DFT results

When ordered Cd0.5Zn0.5Se0.5Te0.5 [Pmm2] (ε_biax = -0.8% in the (100) plane) is calculated with PBE, the unit cell dimension a is 4.369 Å, the lattice constant b is 4.353 Å, the unit cell dimension c is 6.168 Å, the calculated density is 5.442 g cm⁻³, the average nearest-neighbour interatomic distance is 2.605 Å and the shortest bond length from Zn to its first coordination sphere is 2.544 Å.